DFT results

- LiAl3Si6 (#51): DFT (r2SCAN) rigidity modulus 59 GPa, tensile modulus 145 GPa
- Be2TaBO6 (#72): DFT (r2SCAN) magnetization M 0.00 μ_B/atom
- MgV3O7 (#59), double counting: following, bands: r2scan, kelvin: 600, wavelength: 633: r²SCAN+DMFT at 600 K with no U on the anions, paramagnetic, at long wavelengths long-wavelength index of refraction from dynamical mean-field theory 2.14
- In2RhTa3O6F12 (#147): r²SCAN+rVV10 crystal density 6.17 g/cm^3, energy above the convex hull of competing phases 67 meV/atom, cohesive energy (E_coh) 5.50 eV/atom
- Rb2HfO3 (#64): r²SCAN0 static k value 11.2
- ErHg2Cd (#225): DFT (LDA) bulk elastic modulus 92 GPa
- La6BiS7 (#146): DFT (r2SCAN) crystal density 5.92 g/cm^3, energy above the convex hull of competing phases 61 meV/atom, cohesive energy (E_coh) 5.59 eV/atom, DOS at EF 0.56 per eV per atom
- NaSr6Mg23 (#225): DFT (r2SCAN) rigidity modulus 18 GPa, tensile modulus 45 GPa